Calculated properties

1. HgCd₂Se₂S (space group Cmc2₁, orthorhombic): r2SCAN with spin-orbit coupling r2SCAN VBM valley splitting 0.000 meV
2. Cu2MgSnTe4 (space group I-42m): r2SCAN with spin-orbit coupling r2SCAN VBM valley splitting 0.000 meV
3. Cd₄TeSe₃ (space group I-42m, tetragonal): r2SCAN with spin-orbit coupling r2SCAN VBM valley splitting 0.000 meV